1. Nb2Mo2S5Se3, sheet: rSCAN work function 5.98 eV
2. ReMoS₄, nanosheet: DFT (PBE) work function 4.47 eV
3. NbS₂, nanosheet: r2SCAN meta-GGA work function 6.21 eV
4. SnTiS₂Se₂, nanosheet: DFT-LDA (remark: doubtful) work function 6.02 eV
5. SnVSe₄, nanosheet, uniaxially strained in-plane by -1%, normal to a shortest lattice vector: DFT (PBE) work function 5.34 eV
6. Mo₂TiS₄Se₂, nanosheet: WC (remark: doubtful) work function 5.75 eV
7. Fe₂PCl, nanosheet, constrained to the Fe₂AsCl lattice: DFT (PBEsol) (remark: doubtful) work function 5.47 eV
8. SnHfSe₄, nanosheet, uniaxial strain of -2% parallel to the shortest primitive vector: DFT-LDA work function 5.99 eV
9. SnCuO₂, nanosheet: DFT-LDA (remark: doubtful) work function 5.31 eV
10. NbTiS4, sheet: r2SCAN meta-GGA work function 6.36 eV
11. GeGaSbTe₄, nanosheet: DFT (PBEsol) (remark: doubtful) work function 5.06 eV
12. WTe2, sheet: DFT (PBEsol) work function 4.43 eV
13. MoSnS₂Se₂, nanosheet: DFT (PBEsol) work function 5.43 eV
14. SnSeTe, nanosheet, constrained to the MoSeTe lattice: DFT (PBEsol) (remark: doubtful) work function 5.38 eV
15. CrAsSe₄, nanosheet: HSEsol (remark: doubtful: this k-mesh is coarse for a metal) work function 5.96 eV
16. TiSTe, nanosheet: PBE+SOC work function 5.07 eV